mBEEF run on trigonal K3Ta2PbO9 in P-3m1, #164, neutral oxygen vacancy (next to 1 Pb and 1 Ta), 30-atom cell, from the pure elements (remark: doubtful: it includes the strain energy of another functional's geometry) finished: ΔE_f = -0.31 eV
HSE06 run on Pd5Zn2Al in I4/mmm, (100) surface, 6.0 Å film finished: work function = 4.51 eV
GGA-PBEsol run on rhombohedral PdPt2Sb2 in R-3m, #166 finished: calculated electronic band gap = 0.00 eV
HSE06 run on AgCuAl2Te4 in I-4, S substituting for Te, 1 in 16 finished: calculated width of the largest electronic gap close to E_F = 2.070 eV, calculated HOMO-LUMO gap = 2.070 eV
r²SCAN run on Ca3Pd2 in R-3 finished: density of states within about 0.4 eV of the Fermi energy = 0.405 states/eV per atom
r2SCAN+D4 run on LuBiO4 in C2/c, (010) surface, 10.9 Å film finished: surface energy per unit area = 1.59 J m-2
GGA-PBEsol run on orthorhombic Ti3Nb2VN6 in Pmm2, #25, tungsten substituting for niobium (site 1 of 2), 1 in 8 (remark: doubtful: two programs disagree under PBEsol) finished: maximum spin magnetic moment on a single atom = 0.425 μ_B
OFR2 run on alpha-Pt2Si finished: density of states within about 0.4 eV of the Fermi energy = 0.266 states/eV per atom